{"formula": "bare Cu(111) versus amorphous SiO2 with 4.1 OH per nm²", "case": "initial uptake of dichlorobis(cyclopentadienyl)hafnium after the inhibitor acetylacetone (enol) (100 Pa; a layer with a one-molecule gap in each cell wherever it stays), precursor at 10 Pa", "xc": "transition-state theory on r2SCAN+rVV10 (no better than guessing on published processes)", "remark": "this method missed its lab check on sticking probabilities; first steps on ideal surfaces, not a film's selectivity; one patch of a glass that a learned potential made; the limits are for a further step that takes 1 s or no time; the reference surface relaxed to a lower form; the slab has a lower form; this approach missed its lab check on selectivity; uptake on Cu(111) is rough; uptake on SiO2 may be too low", "lower bound on the uptake rate on Cu(111) relative to that on SiO2 at 150 °C, as log10": -11.7, "lower bound on the uptake rate on Cu(111) relative to that on SiO2 at 250 °C, as log10": -9.7, "lower bound on the uptake rate on Cu(111) relative to that on SiO2 at 350 °C, as log10": -9.8, "maximum log10 ratio of uptake rates, Cu(111) over SiO2, at 150 °C (upper bound)": 1.4, "maximum log10 ratio of uptake rates, Cu(111) over SiO2, at 250 °C (upper bound)": 1.6, "maximum log10 ratio of uptake rates, Cu(111) over SiO2, at 350 °C (upper bound)": 1.7}
{"formula": "Si(100)-(2×1) surface with all dimers doubly occupied by Br (one per dimer atom)", "case": "one impact of a neutral 5 eV H atom, incident along the normal, aimed at a point 0.1 Å from the highest Si atom, on a line that passes 0.77 Å from Br 2.1 Å above the top and 0.10 Å from Si at the top, slab at 0 K, depths below the host's highest atom, negative above it", "xc": "r2SCAN molecular dynamics", "remark": "the total energy wasn't well conserved; one trajectory, not a mean", "total kinetic energy of the slab atoms after 0.3 fs [eV]": 0.00, "total kinetic energy of the slab atoms after 2.3 fs [eV]": 0.00, "total kinetic energy of the slab atoms after 4.4 fs [eV]": 0.00, "total kinetic energy of the slab atoms after 6.4 fs [eV]": 0.00, "total kinetic energy of the slab atoms after 8.9 fs [eV]": 0.07, "total kinetic energy of the slab atoms after 11.1 fs [eV]": 0.14}
{"formula": "RuAl", "sg": "Pm-3m", "case": "0.2 at.% excess Ru", "xc": "RPBE + dilute-defect thermodynamics", "remark": "the same calculation in r2SCAN missed its lab check on diffusion in compounds; uses lower magnetic states in which it wasn't relaxed", "effective diffusion activation energy at 300 °C, Al-site vacancy mechanism, E_f + Em [eV]": 4.38, "effective diffusion activation energy at 300 °C, Ru-site vacancy mechanism, E_f + Em [eV]": 3.90, "effective activation energy for diffusion via the Al antisite-vacancy pair at 300 °C (formation + migration) [eV]": 6.08, "effective activation energy for diffusion via the Ru antisite-vacancy pair at 300 °C (formation + migration) [eV]": 3.82, "apparent activation energy for interstitial-mediated diffusion at 300 °C, Ru interstitial, formation plus migration [eV]": 4.56}
{"formula": "dissociation step *CCN → *CN + *C on the (100) facet of CoSi terminated by both Co and Si", "xc": "r2SCAN+rVV10//rev-vdW-DF2", "remark": "the same calculation in rev-vdW-DF2 missed its lab check; the slab's lower magnetic state isn't used", "forward barrier Ea,fwd, referenced to the adsorbed reactant [eV]": 1.90}
{"formula": "the aqueous cleavage of the Ge-Si bond of Ge(SiH3)(OH)2-SiH3 (a cluster model of SiGe) by H3PO4", "case": "3 further explicit waters, etchant at 1 mol/L, direct path with no adduct", "xc": "LC-ωPBE-D3(BJ)/SMD//B3LYP-D4", "remark": "this method missed its lab check; the change with temperature is unreliable; ωB97M-V's barriers for Ge and SiGe are far above those from measured etch rates", "log₁₀(k_TST/s⁻¹) per bond (80 °C, [etchant] = 1 M)": -14.0, "log₁₀(k_TST/s⁻¹) per bond (160 °C, [etchant] = 1 M)": -11.2}
{"formula": "m-HfO2 (space group P21/c) with substitutional La at 6.25% and Gd at 6.25% of cation sites plus charge-compensating vacancies at 3.12% of O sites", "case": "stress-free, one quasi-random Hf28La2Gd2O62 cell", "xc": "r2SCAN+rVV10", "remark": "not checked against measurements", "bulk modulus (Voigt–Reuss–Hill average) [GPa]": 172, "shear modulus (Voigt–Reuss–Hill average) [GPa]": 90}
{"formula": "Mo(PF3)6(ads) on β-Mo2N(001) (Mo/N-term.)", "xc": "r2SCAN+rVV10//rev-vdW-DF2", "remark": "the same calculation in rev-vdW-DF2 missed its lab check", "ΔE_ads (negative for stable adsorption) [eV]": -0.91, "formation energy taking Mo(s), HF(g), PH3(g) and H2(g) as the reference states [eV]": -13.65}
{"formula": "gaseous RuH4", "case": "name: ruthenium tetrahydride", "xc": "ωB97M-V without VV10//ωB97X-D3(BJ)", "remark": "not checked against measurements", "mean static electronic polarizability volume α′ [Å³]": 6.00}
{"formula": "gas-phase ion-pair formation e⁻ + GaHMe → GaMe⁺ + H⁻ + e⁻", "xc": "CCSD(T)//ωB97X-D3(BJ)", "remark": "not checked against measurements", "0 K thermochemical threshold energy [eV]": 8.72}
{"formula": "MgCl2(10-14) surface", "case": "reaction Mg* + 2 Cl* + 2 HNMe2(g) → Mg vacancy + Mg(NMe2)2(g) + 2 HCl(g) at a top Mg atom (originally bonded to 5 Cl), 1.56 nm² cell", "xc": "RPBE//r2SCAN+rVV10", "remark": "r2SCAN+rVV10 missed its lab check on which materials etch", "ΔE_rxn per atom removed (overall reaction) [eV]": 5.21}
{"formula": "aqueous half-reaction [MnO4]⁻ + H⁺ + e⁻ ⇌ [MnO3(OH)]⁻", "xc": "ωB97M-V/C-PCM//B3LYP-D4 with no outer waters", "remark": "the same calculation in ωB97M-V/SMD missed its lab check", "E⁰ vs. standard hydrogen electrode [V]": 1.62}
{"formula": "gallium-doped Hf0.5Zr0.5O2, monoclinic P21/c polymorph, 6.25% cation-site substitution, 1.56% of O sites vacant as compensation", "case": "clamped to the polar phase's (001) plane at 0% biaxial strain, in its own lowest orientation, one quasi-random Hf15Zr15Ga2O63 cell", "xc": "r2SCAN+rVV10", "cell volume normalised by the number of cation sites [Å³]": 34.29, "average in-plane stress (positive = tensile, negative = compressive) [GPa]": -0.2}
{"formula": "m-zirconium oxide", "case": "zirconium monovacancy, charge -3, spin 1/2, about C1 symmetry, nucleus: Zr with 7 O at 2.04 to 2.29 Å, 2.06 Å from the atom with the most spin", "xc": "PBEsol on HSE06 geometries", "remark": "this charge is never the stable one", "Voronoi atomic spin population ρ [electrons]": -0.012}
{"formula": "α-quartz SiO2(0001) surface with a geminal silanol density of 9.7 nm⁻²", "case": "ordered monolayer of the aminosilane C10H17NSi (O-H* + R-SiMe2(NMe2) → O-SiMe2R* + HNMe2, R = phenyl)", "xc": "BEEF-vdW on rev-vdW-DF2 geometries", "remark": "this kind of calculation missed its lab check; at one density or more, includes a rearrangement of the surface", "packing density with the lowest energy per molecule among 1.95, 2.44 and 3.25 [molecules/nm²]": 1.95}
{"formula": "the reaction Ru(PF3)5* → Ru(PF3)4* + PF3* on Ru(0001) precovered with 7.5 O per nm²", "case": "1.59 nm² cell", "xc": "harmonic transition-state theory on optB88-vdW//rev-vdW-DF2", "remark": "the same calculation in rev-vdW-DF2 missed its lab check on clean surfaces' barriers; an adsorbed state may be short-lived", "lg(k_rev/s⁻¹) at 300 °C, site-normalised, unit coverages": -2.1}
{"formula": "gaseous ZnMe2", "case": "name: dimethylzinc", "xc": "binary-encounter-Bethe (BEB) theory on Hartree-Fock orbitals with an ωB97M-V threshold", "remark": "not checked against measurements", "total ionization cross section at an incident electron energy of 10 eV [Å²]": 0.0751, "total ionization cross section at an incident electron energy of 12 eV [Å²]": 0.417, "total ionization cross section at an incident electron energy of 15 eV [Å²]": 1.30, "total ionization cross section at an incident electron energy of 20 eV [Å²]": 3.35, "total ionization cross section at an incident electron energy of 30 eV [Å²]": 6.19, "total ionization cross section at an incident electron energy of 50 eV [Å²]": 8.53}